Computed values

According to r²SCAN molecular dynamics, one impact of a neutral 35 eV Ar atom on Si(100)-2×1 fully covered by F-Si-Si-F dimers (incident along the normal, on a line that passes 1.31 Å from Si 2.5 Å below the top and 0.63 Å from Si 3.9 Å below the top, slab at 0 K, depths below the host's highest atom, negative above it) (remark: one trajectory, not a mean) has a distance from the impinging particle to its closest neighbor after 31.4 fs of simulation time of 2.66 Å, a distance from the impinging particle to its closest neighbor after 36.7 fs of simulation time of 2.27 Å, a distance from the impinging particle to its closest neighbor after 59.6 fs of simulation time of 1.61 Å, a distance from the impinging particle to its closest neighbor after 69.5 fs of simulation time of 2.08 Å, a distance from the impinging particle to its closest neighbor after 237.8 fs of simulation time of 2.80 Å and a distance from the impinging particle to its closest neighbor after 360.8 fs of simulation time of 2.70 Å.
According to r²SCAN molecular dynamics, one impact of a neutral 35 eV Ar atom on adsorbate-free W(110) (normally incident on a substrate at 0 K, aimed 0.1 Å off the outermost tungsten atom, along a line 0.10 Å from top-layer tungsten and 1.48 Å from tungsten 2.1 Å beneath the top, depths from the outermost substrate atom, negative on the vacuum side) (remark: one trajectory, not a mean) has a distance from the impinging particle to its closest neighbor after 1 fs of simulation time of 4.27 Å, a distance from the impinging particle to its closest neighbor after 6 fs of simulation time of 3.62 Å, a distance from the impinging particle to its closest neighbor after 11 fs of simulation time of 2.97 Å, a distance from the impinging particle to its closest neighbor after 16 fs of simulation time of 2.32 Å, a distance from the impinging particle to its closest neighbor after 21.3 fs of simulation time of 1.69 Å and a distance from the impinging particle to its closest neighbor after 26.1 fs of simulation time of 1.43 Å.
According to r²SCAN molecular dynamics, one impact of a neutral 36 eV Ar atom on graphite cut parallel to the (0001) plane (incidence along the surface normal, impact parameters of 0.08 Å and 1.36 Å with respect to two first-layer C atoms, surface temperature 0 K, depth counted downward from the top host atom) (remark: one trajectory, not a mean) has a distance from the impinging particle to its closest neighbor after 65.7 fs of simulation time of 1.84 Å, a distance from the impinging particle to its closest neighbor after 78.4 fs of simulation time of 2.20 Å, a distance from the impinging particle to its closest neighbor after 88 fs of simulation time of 3.10 Å and a distance from the impinging particle to its closest neighbor after 97.8 fs of simulation time of 3.73 Å.
At the r²SCAN molecular dynamics level, one impact of a neutral 5 eV O atom on clean m-HfO₂(1̄11) (target at 0 K, bombarded at normal incidence, line of incidence 0.80 Å from O (1.2 Å below the surface) and 1.59 Å from Hf (1.2 Å below), depth zero at the highest host atom, negative on the vacuum side) (remark: one trajectory, not a mean) shows a distance from the impinging particle to its closest neighbor after 46.1 fs of simulation time of 1.40 Å, a distance from the impinging particle to its closest neighbor after 70.5 fs of simulation time of 1.85 Å, a distance from the impinging particle to its closest neighbor after 94.2 fs of simulation time of 1.37 Å, a distance from the impinging particle to its closest neighbor after 133 fs of simulation time of 1.37 Å, a distance from the impinging particle to its closest neighbor after 201.3 fs of simulation time of 1.78 Å and a distance from the impinging particle to its closest neighbor after 237 fs of simulation time of 1.52 Å.
According to r²SCAN molecular dynamics, one impact of a neutral 14.3 eV Xe atom on bare Pt(111) (incident at 45° from the normal, on a line that passes 1.63 Å from Pt at the top and 1.95 Å from Pt at the top, slab at 0 K, depths below the host's highest atom, negative above it) (remark: one trajectory, not a mean) has a distance from the impinging particle to its closest neighbor after 89.2 fs of simulation time of 2.17 Å, a distance from the impinging particle to its closest neighbor after 96.3 fs of simulation time of 2.14 Å, a distance from the impinging particle to its closest neighbor after 128.4 fs of simulation time of 2.14 Å, a distance from the impinging particle to its closest neighbor after 171.5 fs of simulation time of 3.12 Å, a distance from the impinging particle to its closest neighbor after 213.3 fs of simulation time of 4.04 Å and a distance from the impinging particle to its closest neighbor after 255.2 fs of simulation time of 4.78 Å.
According to r²SCAN molecular dynamics, one impact of a neutral 25 eV Ar atom on amorphous SiO₂ with free OH at a surface density of 1.4 groups/nm² (incident along the normal, on a line that passes 1.52 Å from O 3.6 Å below the top and 1.12 Å from O 6.3 Å below the top, slab at 0 K, depths below the host's highest atom, negative above it) (remark: one trajectory, not a mean; a learned potential made the glass) has a distance from the impinging particle to its closest neighbor after 37.5 fs of simulation time of 1.91 Å, a distance from the impinging particle to its closest neighbor after 44.3 fs of simulation time of 2.21 Å, a distance from the impinging particle to its closest neighbor after 67.5 fs of simulation time of 1.66 Å, a distance from the impinging particle to its closest neighbor after 129 fs of simulation time of 2.33 Å, a distance from the impinging particle to its closest neighbor after 250.5 fs of simulation time of 3.18 Å and a distance from the impinging particle to its closest neighbor after 372 fs of simulation time of 3.01 Å.
According to r²SCAN molecular dynamics, one impact of a neutral 5 eV H atom on adsorbate-free Cu(111) (normally incident on a substrate at 0 K, aimed 0.1 Å off the outermost copper atom, along a line 0.10 Å from top-layer copper and 1.36 Å from copper 2.1 Å beneath the top, depths from the outermost substrate atom, negative on the vacuum side) (remark: one trajectory, not a mean; leaves out the loss to the electrons, which may be larger) has a distance from the impinging particle to its closest neighbor after 10.3 fs of simulation time of 2.13 Å.
At the r²SCAN molecular dynamics level, one impact of a neutral 25 eV Ar atom on rearranged form of amorphous Si3N4 with F and NH (incident along the normal, aimed at a point 0.1 Å from the middle of the widest gap between the top atoms, on a line that passes 0.24 Å from H 1.7 Å below the top and 0.37 Å from N 2.5 Å below the top, slab at 0 K, depths below the host's highest atom, negative above it) (remark: one trajectory, not a mean; a learned potential made the glass) shows a distance from the impinging particle to its closest neighbor after 1.2 fs of simulation time of 2.95 Å, a distance from the impinging particle to its closest neighbor after 7.1 fs of simulation time of 2.30 Å, a distance from the impinging particle to its closest neighbor after 13 fs of simulation time of 1.71 Å, a distance from the impinging particle to its closest neighbor after 19.7 fs of simulation time of 1.62 Å, a distance from the impinging particle to its closest neighbor after 24.3 fs of simulation time of 1.80 Å and a distance from the impinging particle to its closest neighbor after 27.8 fs of simulation time of 1.88 Å.